DFT results

| Crystal | Symmetry | Functional | Remark | Ratio of bulk to shear moduli (K/G) | P-wave velocity VP [km s⁻¹] | Transverse wave speed cT [km s⁻¹] | Average sound velocity [km s⁻¹] | θD [K] | Theoretical minimum κL [W/(m K)] |
|---|---|---|---|---|---|---|---|---|---|
| Ir₃Zn₅ | I4/mmm, #139 | r²SCAN | metallic, and in good metals electrons carry most of the heat | 2.90 | 4.53 | 2.20 | 2.48 | 309 | 0.87 |